Calculated properties

crystal & case & functional & remark & calculated energy band gap [eV] \\
\hline
perovskite-phase BaTiO$_{3}$ with 1 nitrogen and 1 fluorine co-substituted for oxygen in every 8 formula units & lowest arrangement found, stress-free, space group Cm & DD-PBE0 on r2SCAN+rVV10 geometries & not checked against measurements & 3.35 \\